Calculated properties

1. isolated slab with 5 metal-atom layers built from bulk P42/nmc Hf0.5Zr0.5O2 in the (101) orientation, indexing cell: 3.6 × 3.6 × 5.2 Å, cation order: alternating Hf/Zr planes, H2O coverage: 5 per 45 Å² cell on each face: r2SCAN+rVV10 (remark: not checked against measurements; some molecules are loosely bound and turn easily; sensitive to the arrangement of H) mean net charge per H2O from Bader analysis (bound to 1 cation, higher-vacuum-level face) -0.02 e
2. a free-standing (101) film of 4 cation layers cut from anatase (I41/amd) TiO2, 2×1 cell, with 5 H2O taken up on each face per 39 Å² cell: r2SCAN+rVV10 (remark: not checked against measurements) mean Bader charge q_B of surface H2O ligands bound to 1 metal centre 0.01 e
3. freestanding ZrO2 membrane with (111) faces and 5 cation layers, derived from the polar oIII polymorph (Pca2_1), c-axis polarization, 5 H2O added to each side of the slab, in-plane cell area 46 Å²: r2SCAN+rVV10 (remark: not checked against measurements) avg. Bader partial charge of H2O (bound to 1 cation, positive polar surface) -0.02 e